{"compound": "orthorhombic RuP4 (ruthenium phosphide)", "space_group": "C2221, orthorhombic", "system": "lattice fixed to that of FeP4", "method": "BLYP", "electron effective mass [m_e]": 0.34}
{"compound": "tetragonal Cd4 S1 Se2 Te1", "space_group": "P-4m2, tetragonal", "method": "mBEEF", "electron effective mass [m_e]": 0.11}
{"compound": "scheelite SrWO4", "system": "uniaxially strained by +3% along [110]", "method": "mBJ", "electron effective mass [m_e]": 3.85}
{"compound": "trigonal As1 B4 P3", "space_group": "P3m1, trigonal", "method": "PBEsol+D3(BJ)", "electron effective mass [m_e]": 0.33}
{"compound": "pyrite-type GeN2", "space_group": "Pa-3", "system": "+1% biaxial strain in the (001) plane", "method": "r²SCAN", "electron effective mass [m_e]": 0.51}
{"compound": "monoclinic KLiCdSe2 (potassium lithium cadmium selenide)", "space_group": "C2/m, monoclinic", "method": "r²SCAN", "electron effective mass [m_e]": 0.24}
{"compound": "Xe", "space_group": "Im-3m", "system": "+3.6% shear strain between [001] and [110]", "method": "LDA", "electron effective mass [m_e]": 0.33}
{"compound": "tetragonal CsBe4As3 (cesium beryllium arsenide)", "space_group": "P4/mmm, tetragonal", "method": "HSE", "electron effective mass [m_e]": 0.35}